First-principles data

Ga1 K1 Sb4 in Pnma was studied in r2SCAN+rVV10, where its ΔE for the lowest-energy site swap of two unlike atoms equals 1.22 eV.
Within r2SCAN+rVV10, Be1 Na2 Se2 in Ibam is found to have a ΔE for the lowest-energy site swap of two unlike atoms of 2.13 eV.
Within r2SCAN, ordered InSb0.5As0.5 in P-4m2 (elements: metals) is found to have a ΔE for the lowest-energy site swap of two unlike atoms of -0.06 eV.
Within r2SCAN+rVV10, bismuth copper oxytelluride in P4/nmm is found to have a ΔE for the lowest-energy site swap of two unlike atoms of 2.92 eV.
Ca3 Ga2 Pt2 in Pbcm was studied in r2SCAN, where its ΔE for the lowest-energy site swap of two unlike atoms equals 0.77 eV.
nickel antimonide sulfide in P213 was studied in r2SCAN (remark: another defect is cheaper), where its ΔE for the lowest-energy site swap of two unlike atoms equals 3.66 eV.
Co5 Ga1 Mn4 in R-3m (elements: metals) was studied in r2SCAN, where its ΔE for the lowest-energy site swap of two unlike atoms equals -0.14 eV.
Rb2 Sb2 Si1 in Ibam (elements: metals) was studied in r2SCAN, where its ΔE for the lowest-energy site swap of two unlike atoms equals 1.61 eV.
Fe4 Si4 Zr3 in Immm was studied in r2SCAN, where its ΔE for the lowest-energy site swap of two unlike atoms equals 1.87 eV.
W3Fe3N in Fd-3m was studied in r2SCAN, where its ΔE for the lowest-energy site swap of two unlike atoms equals 1.02 eV.
Within r2SCAN, Nd4CuTe3 in Cmmm is found to have a ΔE for the lowest-energy site swap of two unlike atoms of 0.03 eV.
Pa2 S6 V1 in C2/m (elements: metals) was studied in r2SCAN+rVV10, where its ΔE for the lowest-energy site swap of two unlike atoms equals 1.94 eV.
Within r2SCAN, Co8 Mg1 Zr3 in R3m is found to have a ΔE for the lowest-energy site swap of two unlike atoms of -0.16 eV.
Within r2SCAN, Co1 Ge1 Mn2 in Imm2 is found to have a ΔE for the lowest-energy site swap of two unlike atoms of 0.20 eV.
Within r2SCAN, As1 Ir1 Zr1 in Pnma (elements: metals) is found to have a ΔE for the lowest-energy site swap of two unlike atoms of 2.71 eV.
Within r2SCAN, Ga1 Ni1 Y1 in Pnma is found to have a ΔE for the lowest-energy site swap of two unlike atoms of 0.82 eV.
Mn1 Pd2 Sn1 in Fm-3m was studied in r2SCAN, where its ΔE for the lowest-energy site swap of two unlike atoms equals 1.02 eV.
Within r2SCAN, Al2 Ir1 Li1 in Fm-3m is found to have a ΔE for the lowest-energy site swap of two unlike atoms of 1.56 eV.
Within r2SCAN, Ge1 Mn5 Si2 in Amm2 is found to have a ΔE for the lowest-energy site swap of two unlike atoms of -0.07 eV.
Within r2SCAN, marcasite-type RuSb2 in Pnnm is found to have a ΔE for the lowest-energy site swap of two unlike atoms of 5.20 eV.
Within r2SCAN, digallium tritelluride in Imm2 (elements: metals) is found to have a ΔE for the lowest-energy site swap of two unlike atoms of 2.78 eV.
Within r2SCAN, In1 Mg2 N1 in P63/mmc is found to have a ΔE for the lowest-energy site swap of two unlike atoms of 1.30 eV.
Within r2SCAN+rVV10, As1 Cd1 P1 Sn1 in Cc is found to have a ΔE for the lowest-energy site swap of two unlike atoms of 0.87 eV.
Cu2Sb in P4/nmm was studied in r2SCAN (remark: another defect is cheaper), where its ΔE for the lowest-energy site swap of two unlike atoms equals 1.41 eV.
Within r2SCAN+rVV10, Ca1 Se8 Zr4 in R-3m is found to have a ΔE for the lowest-energy site swap of two unlike atoms of 1.02 eV.
Al2 C1 Nb3 in P4132 was studied in r2SCAN, where its ΔE for the lowest-energy site swap of two unlike atoms equals 2.95 eV.
Mg2 Rh3 Si1 in P63/mmc (elements: metals) was studied in r2SCAN, where its ΔE for the lowest-energy site swap of two unlike atoms equals 1.37 eV.
Within r2SCAN, Cd1 Cu2 Ge1 Se2 Te2 in Fmm2 (elements: metals) is found to have a ΔE for the lowest-energy site swap of two unlike atoms of 0.26 eV.
Within r2SCAN, Ca3 N1 Tl1 in Pm-3m (elements: metals) is found to have a ΔE for the lowest-energy site swap of two unlike atoms of 3.54 eV.
Within r2SCAN, Sc2Pt in Pnma is found to have a ΔE for the lowest-energy site swap of two unlike atoms of 3.04 eV.
Sc2 Se2 Te1 in Immm was studied in r2SCAN+rVV10, where its ΔE for the lowest-energy site swap of two unlike atoms equals 2.13 eV.
Within r2SCAN, Ba1 Hg2 Mg6 in P4/mmm is found to have a ΔE for the lowest-energy site swap of two unlike atoms of 0.33 eV.